DFT results

Task: estimate the PET-OMat-S (machine-learned potential) result for a neutral Nb-on-In antisite defect (NbIn) in Nb4InSiC2 (P-6m2) (vs. pure elements, 32 atoms/cell).
Answer: formation energy 0.7 eV

Task: estimate the MS1 result for In2Sb4TeSe7 (Pm) (remark: doubtful: it includes the strain energy of another functional's geometry).
Answer: formation energy -0.2 eV/atom

Task: estimate the HSE06 hybrid DFT result for the (0001) surface of Mg2Ga (P63/mmc) (14.4 Å thick film) (remark: doubtful: it includes the strain energy of another functional's geometry).
Answer: surface energy 0.6 J/m2

Task: estimate the MACE-MPA-0 (machine-learned potential) result for Ni-site Co (CoNi) (next to 2 In, 8 Ni and 2 Ta) in TaNi6In (P4/mmm) (1 out of 24).
Answer: substitution energy 0.3 eV

Q: What does GGA-PBEsol give for B-site F (FB) in Co2B (I4/mcm) (1 out of 8)?
A: The density of states within about 0.4 eV of the Fermi level is 1.053 states/eV per atom, the spin polarisation near the Fermi level is -51.13 %, the net spin moment of the cell is 16.8 μB and the largest spin moment on one atom is 1.225 μB.

Q: What does HISS give for the (11-20) surface of Zr3NbN4 (R-3m) (8.0 Å thick film) (remark: doubtful: it includes the strain energy of another functional's geometry)?
A: The surface energy is 2.9 J/m2.

Q: What does HSE06 hybrid DFT give for the (100) surface of CoPS (Pca21) (10.7 Å thick film)?
A: The calculated smallest direct gap is 1.108 eV.

Task: estimate the DFT-LDA result for the (001) surface of RbNaZnS2 (C2/c) (10.6 Å film) (remark: doubtful: it includes the strain energy of another functional's geometry).
Answer: surface energy 0.4 J/m2